Simulation summary

Calculations on O hopping along O-Si⁴⁺-O in amorphous SiO2, model D (around 40: Si-O-Si 123° and 128°) with HSE06 (VASP, on a learned potential's structure, cutoff ev: 700, fock grid: Normal) yield a form. energy w.r.t. the atom in c-Si of 3.75 eV.
Calculations on an O adlayer on a monolayer Rh film on Pt(111) under an imposed strain of -1.3% with r2SCAN (our DFT code, four layers) yield a ΔE_ads(O, θ = 1/4 ML) of -2.68 eV and a work function at 1/4 ML relative to the clean surface of 0.38 eV.
With CCSD(T) (Psi4, basis: cc-pV(T+d)Z), we obtain for the insertion of BF into the H3Si–SiH2Cl bond a ΔE‡_ins of 94.76 kJ/mol.
With HSE06 (VASP, on relaxed structures, arrangements: 3, mesh: 4, test path: True), we obtain for the Si atom jump along Si(1+)–O–Si(3+) (across 29, θ(Si–O–Si) = 144°) in Si(110)/SiO2 interface model C at a strain of +3.2% a migration barrier E_m of 2.24 eV.
With r2SCAN (our DFT code, on a learned potential's structure), we obtain for a Σ = 19 (331) grain boundary in Ir with O inserted into cavity 1 a RA of 0.719 fΩ m².
Calculations on O/Ir/Ir/Ag(111) at -4.2% strain with the mean of r2SCAN and BEEF-vdW yield a ΔE_ads(O, θ = 1/4 ML) of -1.86 eV and an energy cost of switching the first and second atomic layers with O on the surface of 0.00 eV/atom.
With LDA (SIESTA, on a learned potential's structure, single-ζ), we obtain for a Σ5(310) grain boundary in Cu with C in hole 1 and S for its roomy atom a RA of 1.155 fΩ m².
Calculations on the elimination of CF3COF from F3Si-OCF2CF3 with CCSD(T) (PySCF, jul-cc-pV(D+d)Z) yield an energy of products relative to reactants of -0.139 eV.
With r2SCAN (our DFT code, on VASP's structure, k points: 4), we obtain for the As-doped a-Ti0.50Si0.50/Si contact (sample 14, dopant on Si site 4 in plane 3, with 4 Si neighbors) a segregation energy relative to the bulk of -0.84 eV and a ΔSBH for electrons of -0.140 eV.
With CCSD(T) (PySCF, basis: def2-TZVPD, threshold: 0.0001), we obtain for the elimination of COF2 from F3Si-OCF3 an energy of products relative to reactants of -0.179 eV.
Calculations on a Σ = 13 (320) rhodium grain boundary with O in place of the tightly packed Rh atom with r2SCAN (CP2K, on a learned potential's structure, mesh ang: 28, transmission mesh ang: 130) yield a RA of 0.359 fΩ m².
Calculations on Al for Ge in plane 4 (site 3, with 1 Ge and 3 Si as neighbours) at a contact of amorphous Ti0.50(Si,Ge)0.50 on Si0.5Ge0.5, sample 4 with HSE06+SOC yield a segregation energy relative to the bulk of -0.51 eV and a ΔSBH for electrons of 0.560 eV.
With r2SCAN (VASP), we obtain for oxygen on Ni(111), after 3 L of O2 at 350 K a differential adsorption energy ΔE_diff of the last O adatoms of -2.59 eV and an integral adsorption energy per O atom of -2.62 eV.
With LDA (SIESTA, on a learned potential's structure, single-ζ), we obtain for the Cu Σ5(310) GB with a vacancy at its large-volume site a RA of 0.364 fΩ m².
Calculations on the insertion of Al(OH) into the H3Si–SiH3 bond with CCSD(T) at the basis limit yield a ΔE‡_ins of 141.80 kJ/mol, an E(products) − E(reactants) of -64.97 kJ/mol and a S–T gap of the attacking species of 295.92 kJ/mol.
With the mean of r2SCAN and BEEF-vdW, we obtain for O* on -1%-strained Ru_ML/Rh/Ru(0001) a ΔE_ads(O, θ = 1/4 ML) of -2.85 eV, an energy of adsorption of additional oxygen from 1/4 up to 1/2 monolayer coverage of -2.43 eV, an oxygen adsorption energy for the coverage step from 1/2 to 1 ML of -1.68 eV, a work function at 1/4 ML relative to the clean surface of 0.25 eV, a perpendicular O vibrational frequency at 1/4 ML of 484 cm⁻¹ and an energy cost of switching the first and second atomic layers with O on the surface of 0.086 eV/atom.
With r2SCAN (VASP, relaxed, k points: 4, spin orbit: False), we obtain for the Sn-doped a-Mo0.33Si0.67/Si contact (sample 3, dopant on Si site 1 in plane 3, with 4 Si neighbors) a segregation energy relative to the bulk of 0.18 eV, a ΔSBH for electrons of -0.102 eV and a V_doped − V_undoped of 6.38 Å³.
Calculations on tin replacing silicon at site 3 (surrounded by 4 Ti and 2 Si) in atomic plane 1 of sample 7 of an amorphous Ti0.50Si0.50 contact on silicon with r2SCAN (VASP, unrelaxed, k points: 4, spin orbit: False) yield a segregation energy relative to the bulk of -0.18 eV and a ΔSBH for electrons of -0.016 eV.
Calculations on the Si¹⁺–Si¹⁺–O diffusion pathway for B in Si(110)/SiO2 interface model A (entry 30, d_Si–Si = 2.36 Å, θ_Si–O–Si = 143°) strained by -1.2% with HSE06 hybrid DFT yield a migration barrier E_m of 0.88 eV.
Calculations on In for Ge in the film (site 11, with 4 Ti, 2 Ge and 1 Si as neighbours) at a contact of amorphous Ti0.50(Si,Ge)0.50 on Si0.5Ge0.5, wide sample 4 with a tunnelling model on HSE06+SOC yield a log₁₀ of contact resistivity ρ_c in Ω-cm² of -8.82.
With r2SCAN (VASP, relaxed, k points: 4), we obtain for substitutional B on Si site 4 (3 Ti, 2 Ge and 2 Si neighbors) in the amorphous Ti0.50(Si,Ge)0.50 contact layer on Si0.5Ge0.5 (sample 4) a segregation energy relative to the bulk of -0.45 eV, a ΔSBH for electrons of -0.037 eV and a V_doped − V_undoped of -2.73 Å³.
Calculations on O adsorbed on monolayer Pt on Ru(0001) after exposure to 30 L of O2 at 200 K with kinetic Monte Carlo on BEEF-vdW (VASP) yield a θ_O of 0.00 ML.
With HSE06 hybrid DFT, we obtain for the Si⁰ → Si³⁺ → O diffusion pathway of Ga at the Si(110)/SiO2 interface (model E, entry 2, Si–Si = 2.30 Å, Si–O–Si = 121°, charge state +1) an E_form vs. the atom in crystalline Si and a host of equal charge of -0.91 eV, a reaction energy ΔE for the diffusion step of -0.280 eV and a migration barrier E_m of 0.22 eV.
Calculations on the Ga-for-Ge substitution in the amorphous layer of the Ti0.50(Si,Ge)0.50/Si0.5Ge0.5 junction (wide sample 3, site 15, local environment: 6 Ti, 1 Ge, 1 Si) with a tunnelling model on HSE06+SOC yield a log₁₀ of contact resistivity ρ_c in Ω-cm² of -8.82.
With PET-MAD (a learned potential), we obtain for a Σ = 5 (210) grain boundary in molybdenum with a substitutional S solute occupying the roomy site a ΔE_seg per defect of -2.47 eV, a γ_GB of 0.17 J m-2 and an excess volume per unit grain boundary area of 0.770 Å.
Calculations on oxygen on Mo(110), after 1000 L of O2 at 250 K with kinetic Monte Carlo on BEEF-vdW (VASP) yield a θ_O of 1 ML.
With r2SCAN (our DFT code, on a learned potential's structure, mesh ang: 45), we obtain for the H-doped W Σ7(123) grain boundary (interstitial site 2) a ΔE_seg per defect of -1.00 eV and a γ_GB of 1.72 J m-2.
With r2SCAN (CP2K, on a learned potential's structure, transmission mesh ang: 130), we obtain for a Σ11(113) Mo GB with C inserted interstitially at position 1 a RA of 0.891 fΩ m².
With r2SCAN (VASP, unrelaxed), we obtain for P in a void of the film (site 3, with 1 Ti and 4 Si as neighbours) at a contact of amorphous Ti0.50Si0.50 on Si, sample 6 a segregation energy relative to the bulk of 2.06 eV and a ΔSBH for electrons of -0.01 eV.
With HSE06+SOC, we obtain for B for Si in plane 1 (site 3, with 4 Ti and 2 Si as neighbours) at a contact of amorphous Ti0.50Si0.50 on Si, sample 14 a segregation energy relative to the bulk of 0.44 eV and a ΔSBH for electrons of 0.130 eV.
Calculations on Sb for Si in plane 5 (site 2, with 3 Ge and 1 Si as neighbours) at a contact of amorphous Ni0.50(Si,Ge)0.50 on Si0.5Ge0.5, sample 4 with HSE06+SOC yield a segregation energy relative to the bulk of -0.68 eV and a ΔSBH for electrons of -1.08 eV.
Calculations on Cu Σ3(111) with O_Cu at the tight GB site (6× cell) with r2SCAN meta-GGA yield an excess volume per unit grain boundary area of 0.310 Å and a RA of 0.544 fΩ m².